1. BaAg₄SrO₄ in #5: HSE06@PBE theoretical min. direct gap 2.675 eV
2. ZrSi3O8 in P3: DFT (PBE) (remark: doubtful) mean atomic volume 18.9 Å³/atom
3. KSr2AsBr2 in P-6m2, on the lattice of KSr2AsI2: PBE+D3(BJ) theoretical min. direct gap 0.619 eV
4. TiGeO₄ in #113: r2SCAN meta-GGA hole effective mass (harmonic mean over directions) 1.636 m_0
5. Pt in #225: DFT-LDA Fermi-level density of states 1.858 states/eV per atom, average electron speed at the Fermi level 4.355 10⁵ m/s
6. TiSiC₂ in #156, +2.4% biaxial (0001) strain at constant perpendicular cell length: RPBE (remark: doubtful) effective mass of electrons 0.34 m_0
7. Bi₂Y₂PCl in #156: optB88-vdW (remark: doubtful: it includes the strain energy of another functional's geometry) E_f -0.87 eV per atom
8. CrPtS4 in P2/m, +1.5% uniaxial strain along [001], other dimensions held: rev-vdW-DF2 near-Fermi-level density of states (DOS, window half-width ≈ 0.2 eV) 0.433 states/eV per atom, spin polarization near E_F 43.37 %, maximum atom-resolved spin moment 2.505 μ_B, total energy per atom referenced to zero strain 1.472 meV atom⁻¹, uniaxial stress (tension positive) 1.993 GPa
9. Bi₂In₂Pd₃Co₃ in #25, +2% (010) biaxial strain: DFT (PBEsol) unit-cell parameter a 4.476 Å, b-axis lattice constant 5.245 Å, c-axis lattice parameter 7.760 Å, density 10.42 g/cm^3, mean nearest-neighbour (NN) spacing 2.534 Å, minimum distance from Co to its nearest neighbors 2.425 Å
10. ScLuLa₂O₆ in #6: r2SCAN meta-GGA (remark: doubtful: it includes the strain energy of another functional's geometry) E_f -3.70 eV per atom
11. Ge₂Sc₂S₅, ultrathin sheet: WC theoretical energy band gap 0.94 eV
12. Ge5Si in Imm2, -0.75% biaxial strain in the (001) plane: optB86b-vdW theoretical energy band gap 0.15 eV
13. NaKNbSe2 in P3m1: PET-OMat-S (machine-learned potential) lowest zone-center optical phonon frequency (negative if imaginary) 71.90 1/cm
14. TaSbO₅ in #107: PET-OMat-S+D3(BJ) (machine-learned potential) (remark: without LO-TO splitting) ω_max(Γ) 1000 1/cm
15. AlYLa₂O₆ in #156: MACE-MPA-0+D3(BJ) (machine-learned potential) E_f -3.28 eV per atom
16. NbW₂HfC₄ in #25: DFT (PBEsol) near-Fermi-level density of states (DOS, window half-width ≈ 0.2 eV) 0.617 states/eV per atom